CuMg2InS4 (I-42m) | r2SCAN | conduction-band effective mass 0.25 m_e